DFT results

Calculations on the C–Ga complex (C_{O}–Ga_{Zr}) in monoclinic zirconium oxide [P2_1/c, #14] (charge 0, spin 1/2, on the O site with 3 Zr at a mean 2.09 Å, about C1 symmetry, nucleus: Zr with 7 O at 2.04 to 2.35 Å, 3.32 Å from the atom with the most spin) with DD-PBE0 on HSE06 geometries (remark: this charge is never the stable one; the isotropic part lacks core polarization) yield a ⁹¹Zr anisotropic hyperfine coupling constant b (A∥ = a + 2b) of -1.61 MHz.
With DD-PBE0 on HSE06 geometries, we obtain for the Sr–Ti complex (Sr_{Hf}–Ti_{Hf}) in HfZrO4 (hafnium zirconate) [Pc, #7] (polar orthorhombic phase, Hf and Zr in alternate (001) planes, charge -1, spin 1/2, about C1 symmetry, nucleus: Zr with 7 O at 2.02 to 2.40 Å, 2.1 Å from the atom with the most spin) (remark: this charge is never the stable one; the isotropic part lacks core polarization) a ⁹¹Zr anisotropic hyperfine coupling constant b (A∥ = a + 2b) of 0.81 MHz.